Simulation summary

Si3N4 on the polar faces of GaN, Si atom (bonded to 3 N at 1.68 to 1.73 Å and 1 Si at 2.30 Å; 2.0 Å from the defect's centre; 5.1 Å into the amorphous Si3N4 from the interface at the N face (000-1) of GaN) at an N vacancy (charge 0; spin moment 1 μB; 5.1 Å into the amorphous Si3N4 from the interface at the Ga face (0001) of GaN) in a stack
functional: PBEsol ΔSCF on HSE06 geometries
remark: atoms' shifts narrowly missed their lab check; one small model of the interface; includes a wider rearrangement of the stack; atoms move off their sites; the frozen core made Si's shifts 12% too large in test molecules
Si 2p ΔBE (initial-state part, ref. mean BE inside a-Si3N4 without the defect): -0.56 eV
Si 2p CLS, screening part (ref. mean line inside defect-free a-Si3N4): -0.22 eV

SiO2/Si(110), Si atom (bonded to 3 Si at 2.35 to 2.40 Å; 2.2 Å from the defect's centre; 4.6 Å into the Si from the interface) at a Si vacancy (charge -1; spin moment 1 μB; 4.8 Å into the Si from the interface) in a stack
functional: PBEsol ΔSCF on HSE06 geometries
remark: atoms' shifts narrowly missed their lab check; one small model of the interface; the frozen core made Si's shifts 12% too large in test molecules
initial-state contribution to the Si 2p core-level shift relative to the mean line position inside the defect-free Si: -0.35 eV

4H-SiC with SiO2 films on its polar faces, Si atom (bonded to 3 O at 1.61 to 1.64 Å and 1 C at 1.90 Å; 2.4 Å from the defect's centre; 1.2 Å into the amorphous SiO2 from the interface at the C face (000-1) of 4H-SiC) at interstitial C (charge -1; spin moment 1 μB; 1.8 Å into the amorphous SiO2 from the interface at the C face (000-1) of 4H-SiC) in a stack
functional: PBEsol ΔSCF on HSE06 geometries
remark: atoms' shifts narrowly missed their lab check; one small model of the interface; the frozen core made Si's shifts 12% too large in test molecules; includes this model's interface dipole
silicon 2p chemical shift excluding final-state screening, referred to the average photoemission line inside the defect-free SiC (4H polytype): -0.16 eV
Si 2p binding energy shift due to final-state effects, relative to the average inside the 4H-SiC with the defect absent: 0.81 eV

SiO2 on Si3N4, Si atom (bonded to 3 N at 1.80 to 2.12 Å; 3.4 Å from the defect's centre; 6.3 Å into the amorphous Si3N4 from the interface) at an N vacancy (charge -2; spin moment 1 μB; 4.6 Å into the amorphous Si3N4 from the interface) in a stack
functional: PBEsol ΔSCF on HSE06 geometries
remark: atoms' shifts narrowly missed their lab check; one small model of the interface; atoms move off their sites; the frozen core made Si's shifts 12% too large in test molecules
Si 2p ΔBE (initial-state part, ref. mean BE inside a-Si3N4 without the defect): -2.13 eV
Si 2p CLS, screening part (ref. mean line inside defect-free a-Si3N4): -0.21 eV

c-silicon, substitutional S next to substitutional Te, charge 0, atom: Si with 1 S at 2.31 Å and 3 Si at 2.33 to 2.34 Å, 2.3 Å from the defect
functional: r2SCAN ΔSCF
remark: such values missed their lab check; one k-point can split like atoms by about 0.3 eV; the frozen core may make Si's shifts 10 to 20% too large
initial-state term of ΔEB(Si 2p) (defective minus perfect crystal): 0.63 eV

monoclinic HfO2(001) on amorphous SiO2, Si atom (bonded to 3 O at 1.68 to 1.70 Å and 1 Hf at 2.75 Å; 1.8 Å from the defect's centre; 0.7 Å into the amorphous SiO2 from the interface) at an O vacancy (charge -1; spin moment 1 μB; 0.5 Å into the monoclinic HfO2 from the interface) in a stack
functional: PBEsol ΔSCF on HSE06 geometries
remark: atoms' shifts narrowly missed their lab check; one small model of the interface; the frozen core made Si's shifts 12% too large in test molecules
initial-state contribution to the Si 2p core-level shift relative to the same atom without the defect: -1.71 eV
final-state term of ΔEB(Si 2p) relative to the same atom in the defect-free model: -0.57 eV